DFT results

Task: estimate the PET-MAD-S 1.6+D3(BJ) (machine-learned potential) result for Cs2Tl3Br5 (C2/m).
Answer: bulk modulus 15 GPa

Task: estimate the HSEsol result for the (110) surface plane of Fr2ScInCl6 (Fm-3m) (11.6 Å film).
Answer: ionization energy 6.3 eV

Q: What does r2SCAN give for a neutral N vacancy (site 1 of 2) in Al3NAsSb (Cm) (36-atom cell)?
A: The density of states within about 0.4 eV of the Fermi level is 0.162 states/eV per atom.

Task: estimate the LDA result for a neutral Mo vacancy (site 1 of 2) in a sheet of TaMo2S6 (27-atom cell).
Answer: work function 6.1 eV

Q: What does HSE06 give for Cs2UO4 (I4/mmm)?
A: The lattice constant a is 4.396 Å, the lattice constant c is 15.10 Å, the density is 6.463 g/cm³, the mean distance to the nearest neighbour is 2.339 Å and the shortest distance between two atoms is 1.901 Å.
Experiment gives it a = 4.38, c = 14.79 Å (K2MgF4 type) and a density of 6.6 g/cm³ (tetragonal, 298 K).

Q: What does HSE06 give for Ti at the Y position in YZrN2 (P4/mmm) (1 in 8)?
A: The density of states within about 0.4 eV of the Fermi level is 0.209 states/eV per atom.

Task: estimate the r2SCAN+D3(BJ)+SOC result for Li at the Cd position in CdHg2STe2 (Cm) (1 in 6) (remark: doubtful: it includes the strain energy of another functional's geometry).
Answer: substitution energy -0.5 eV

Q: What does r2SCAN+D3(BJ) give for an atomically thin sheet of HfTi2Te6 (P-31m) (1 layer)?
A: The cleavage energy is 0.4 J/m2.

Task: estimate the vdW-DF3-opt2 result for Mg4Zr2Ag3AuGa4 (Pm) (remark: doubtful: it includes the strain energy of another functional's geometry).
Answer: energy of formation -0.3 eV/atom

Q: What does MS-B86bl give for a neutral S vacancy in Pd3In2S2 (R-3m) (28-atom cell)?
A: The density of states within about 0.4 eV of the Fermi level is 0.438 states/eV per atom.

Task: estimate the PBEsol result for ordered Pt2CuIn0.5Ga0.5 (I4/mmm).
Answer: volume 15 Å³/atom

Task: estimate the r2SCAN result for Cd substituting for Ga (site 2 of 5) in Ga5Al2Sb7 (Cm) (1 in 15).
Answer: lattice constant a 7.547 Å, lattice constant b 4.356 Å, lattice constant c 24.98 Å, mean distance from the doped site to its 4 nearest neighbours 2.762 Å and change in volume per atom 0.724 %